Calculated properties

When AlH₂Cl(a) → AlHCl(a) + H(a) on the Ru(0001) facet is calculated with harmonic transition-state theory on RPBE//rev-vdW-DF2, the log10 of the backward rate constant in s⁻¹ (300 °C, per site at unit coverages) is 12.6 and the log10 of the reaction probability per collision from the gas (300 °C) is 0.0.
When Mo(HF)NF₃* → MoNF₃* + HF* on the Mo/N-terminated β-Mo₂N(001) surface is calculated with harmonic transition-state theory on r2SCAN+rVV10//rev-vdW-DF2 (remark: the same calculation in rev-vdW-DF2 missed its lab check on barriers; a lower minimum than the products' lies just after the saddle), the log10 of the backward rate constant in s⁻¹ (300 °C, per site at unit coverages) is 9.3.
When the reaction Cu(cod)* → Cu* + cod* on Al-terminated θ-CuAl2(001) (cod: 1,5-cyclooctadiene) is calculated with harmonic transition-state theory on rev-vdW-DF2 (remark: this method missed its lab check on barriers; the surface itself rearranges; the saddle has no imaginary mode on a rigid slab), the log10 of the backward rate constant in s⁻¹ (300 °C, per site at unit coverages) is 7.8.
We ran harmonic transition-state theory on r2SCAN+rVV10//rev-vdW-DF2 on the cyclo[CH(SiI₃)CHCHCHCH](ad) → C5H5(ad) + SiI₃(ad) step on the Si termination of C49-TiSi₂(021) (unit cell with a < c < b) (remark: the same calculation in rev-vdW-DF2 missed its lab check on barriers; the surface itself rearranges; an adsorbate has partly split) and found that its log10 of the backward rate constant in s⁻¹ (300 °C, per site at unit coverages) is -0.9.
When SiF₄(a) → SiF₃(a) + F(a) on the Mo(321) surface with a preadsorbed silicon density of 16.2 atoms/nm² (1.11 nm² cell) is calculated with harmonic transition-state theory on r2SCAN+rVV10//rev-vdW-DF2 (remark: the same calculation in rev-vdW-DF2 missed its lab check on clean surfaces' barriers; the surface itself rearranges), the log10 of the backward rate constant in s⁻¹ (300 °C, per site at unit coverages) is 0.8.
When *Al(C₂H₅)I → *AlI + *C₂H₅ on the Al-terminated (110) facet of Al₃Ta is calculated with harmonic transition-state theory on r2SCAN+rVV10//rev-vdW-DF2 (remark: the same calculation in rev-vdW-DF2 missed its lab check on barriers; the surface itself rearranges; the saddle has no imaginary mode on a rigid slab), the log10 of the backward rate constant in s⁻¹ (300 °C, per site at unit coverages) is 10.9.
When the reaction NH₃* + I* → NH₂* + HI* on Al-terminated Al₃Ti(110) is calculated with harmonic transition-state theory on optB88-vdW//rev-vdW-DF2 (remark: the same calculation in rev-vdW-DF2 missed its lab check on barriers), the log10 of the backward rate constant in s⁻¹ (300 °C, per site at unit coverages) is 8.8.
When O₂(a) → 2 O(a), NiAl(110), Al/Ni termination is calculated with harmonic transition-state theory on r2SCAN+rVV10//rev-vdW-DF2 (remark: the same calculation in rev-vdW-DF2 missed its lab check on barriers; it probably has a faster way to split; no saddle, as the path falls straight to the products; a reactant or product has no intact minimum), the log10 of the backward rate constant in s⁻¹ (300 °C, per site at unit coverages) is -29.0.
When the reaction Co(CH3NC(CH3)NCH2)* → Co* + CH3NC(CH3)NCH2* on Co/Si-terminated CoSi(100) precovered with 6.8 SiCl per nm² (1.17 nm² cell) is calculated with harmonic transition-state theory on r2SCAN+rVV10//rev-vdW-DF2 (remark: the same calculation in rev-vdW-DF2 missed its lab check on clean surfaces' barriers; the layer rearranges into a higher form than its reference, and a lower one may exist; an adsorbed state may be short-lived; the layer has a lower arrangement that the search missed; the saddle has no imaginary mode on a rigid slab; the energy of spin polarization is rev-vdW-DF2's; the layer rearranges into a lower form than its reference; the slab's lower magnetic state isn't used), the log10 of the backward rate constant in s⁻¹ (300 °C, per site at unit coverages) is 7.4.
We ran harmonic transition-state theory on r2SCAN+rVV10//rev-vdW-DF2 on AlHI(ads) → AlI(ads) + H(ads) on RhAl(110) with mixed Al/Rh termination (remark: the same calculation in rev-vdW-DF2 missed its lab check on barriers) and found that its log10 of the backward rate constant in s⁻¹ (300 °C, per site at unit coverages) is 12.1.
We ran harmonic transition-state theory on RPBE//rev-vdW-DF2 on the step in which adsorbed Si₂H₆ and adsorbed Cl react to give adsorbed SiH₃SiH₂ and adsorbed HCl on Cu(111) and found that its log10 of the backward rate constant in s⁻¹ (300 °C, per site at unit coverages) is 8.4.
When the splitting of surface-bound SiH₂I₂ into adsorbed SiH₂I and one iodine adatom on the silicon-terminated (112) face of tetragonal MoSi₂ precovered with 12.1 oxygen atoms per square nanometer (1.24 nm² cell) is calculated with harmonic transition-state theory on RPBE//rev-vdW-DF2 (remark: the surface itself rearranges; the layer has a lower arrangement that the search missed; the barrier may be too high, as the path starts above the reactants' lowest state; the layer rearranges into a higher form than its reference, and a lower one may exist; may include a further rebuilding of the surface), the log10 of the backward rate constant in s⁻¹ (300 °C, per site at unit coverages) is -18.5.
When the decomposition of the SiO adsorbate to O and Si adatoms on mixed Al/Ir-terminated IrAl(110) is calculated with harmonic transition-state theory on RPBE//rev-vdW-DF2 (remark: only an estimate, as no saddle converged), the log10 of the backward rate constant in s⁻¹ (300 °C, per site at unit coverages) is 10.9 and the log10 of the reaction probability per collision from the gas (300 °C) is 0.0.
When decomposition of adsorbed Co(CH₂CHCH₂)(CO) to adsorbed Co(CO) and adsorbed CH₂CHCH₂ on Al/Co-terminated CoAl(110) is calculated with harmonic transition-state theory on r2SCAN+rVV10//rev-vdW-DF2 (remark: the same calculation in rev-vdW-DF2 missed its lab check on barriers; the energy of spin polarization is rev-vdW-DF2's; a structure isn't fully relaxed; may be too high, as its change with spin is borrowed; the slab's lower magnetic state isn't used), the log10 of the backward rate constant in s⁻¹ (300 °C, per site at unit coverages) is 6.6.
We ran harmonic transition-state theory on rev-vdW-DF2 on the step Si₂H₆* + Cl* → SiH₃SiH₂* + HCl* on Rh(111) with a preadsorbed Cl coverage of 6.0 nm⁻² (1.01 nm² cell) (remark: this method missed its lab check on clean surfaces' barriers; a bond is so stretched that an adsorbate may be little more than its pieces; an adsorbed state may be short-lived; the path may rise further; only an estimate, as no saddle converged) and found that its log10 of the backward rate constant in s⁻¹ (300 °C, per site at unit coverages) is -10.8.
When the AlH(CH₃)₂Br* → AlH(CH₃)Br* + CH₃* step on the Al-terminated (110) facet of γ-TiAl is calculated with harmonic transition-state theory on rev-vdW-DF2 (remark: this method missed its lab check on barriers; further bonds break past the saddle), the log10 of the backward rate constant in s⁻¹ (300 °C, per site at unit coverages) is 8.8.
We ran harmonic transition-state theory on RPBE//rev-vdW-DF2 on SiH₂Cl₂* dissociation into SiH₂Cl* and Cl* on Si-terminated NbSi₂(101̄2) with 5.2 preadsorbed I atoms per nm² (1.53 nm² cell) (remark: the surface itself rearranges) and found that its log10 of the backward rate constant in s⁻¹ (300 °C, per site at unit coverages) is -4.7 and its log10 of the reaction probability per collision from the gas (300 °C, if the layer doesn't block it) is -20.2.
We ran harmonic transition-state theory on optB88-vdW//rev-vdW-DF2 on dissociation of adsorbed Si₂H₆ into SiH₃SiH₂* and H* on Si-terminated TaSi₂(101̄2) (remark: the same calculation in rev-vdW-DF2 missed its lab check on barriers; it probably has a faster way to split; the saddle is mainly another motion than the bond's breaking; further bonds break past the saddle) and found that its log10 of the backward rate constant in s⁻¹ (300 °C, per site at unit coverages) is 9.4 and its log10 of the reaction probability per collision from the gas (300 °C) is 0.0.
When the reaction Rh(Me-amd)(CO)2* → Rh(CO)2* + Me-amd* on Si-terminated MnP-type RhSi(011) (axes b < a < c) (Me-amd: N,N'-dimethylacetamidinate) is calculated with harmonic transition-state theory on RPBE//rev-vdW-DF2 (remark: a lower minimum than the products' lies just after the saddle; no saddle, as the path falls straight to the products), the log10 of the backward rate constant in s⁻¹ (300 °C, per site at unit coverages) is 2.4.
We ran harmonic transition-state theory on RPBE//rev-vdW-DF2 on the reaction cyclo[CH2CH2CH2CH2CH2CH2CH2CH2]* → cyclo[CH2CH2CH2CH2CH2CH2CH2CH]* + H* on Si-terminated IrSi(011) (axes b < a < c) and found that its log10 of the backward rate constant in s⁻¹ (300 °C, per site at unit coverages) is 2.6 and its log10 of the reaction probability per collision from the gas (300 °C) is -16.0.
We ran harmonic transition-state theory on RPBE//rev-vdW-DF2 on cyclo[CH₂CH₂CH₂CH₂CH₂]* → cyclo[CH₂CH₂CH₂CH₂CH]* + H* on Si-terminated PtSi(011) (b < a < c) and found that its log10 of the backward rate constant in s⁻¹ (300 °C, per site at unit coverages) is -5.7 and its log10 of the reaction probability per collision from the gas (300 °C) is -17.0.
When the reaction Al(C2H5)3* + RuCl2(CO)3* → Al(C2H5)3Cl* + RuCl(CO)3* on Al-terminated RuAl(100) is calculated with harmonic transition-state theory on r2SCAN+rVV10//rev-vdW-DF2 (remark: the same calculation in rev-vdW-DF2 missed its lab check on barriers; a pose with a barely broken bond is lower; only an estimate, as no saddle converged), the log10 of the backward rate constant in s⁻¹ (300 °C, per site at unit coverages) is 6.4.